calcium zirconium selenide (P63/mmc) by r2SCAN+rVV10 -> λ_dip (reflectance) 460 nm, reflectance at the dip 30 %
CeCl4Ra (C2/c) by r2SCAN+U -> size of the spin moment per cerium atom with spin-orbit interaction included 1.28 μ_B
AmH9Re (P63/mmc) by DFT-r2SCAN -> hull distance 0.0 meV atom⁻¹, cohesive energy 3.06 eV/atom, ρ 7.73 g cm⁻³, formation energy per atom including spin-orbit coupling -0.226 eV/atom
ordered SrPd2In0.5Ga1.5 (P-4m2) by DFT-r2SCAN -> bulk modulus K 84 GPa
Ca3Au8Sn (R3m) by DFT-r2SCAN -> minimum Au–Au interatomic distance 2.77 Å, nearest-neighbour Ca–Au distance 3.15 Å, nearest-neighbour Au–Sn distance 3.25 Å
Ti2VAlC (P4/mmm) by DFT-r2SCAN -> principal component of the electric field gradient at the carbon site -0.79 ×10²¹ V/m², η of the EFG at C 0.00
Cl6CrLi2Na (C2/c) by DFT-HSE06 -> size of the largest magnetic moment inside any chromium atomic sphere 2.77 μ_B
BaZn2F7 (P21/c) by DFT-r2SCAN -> orbital-resolved DOS at EF for Ba 5d (eV⁻¹ per Ba atom) 0.018, orbital-resolved DOS at EF for Zn 3d (eV⁻¹ per Zn atom) 0.66, orbital-resolved DOS at EF for F 2p (eV⁻¹ per F atom) 0.42